AsSTh (space group P4/nmm)
functional: rev-vdW-DF2
ΔHf: -1.64 eV/atom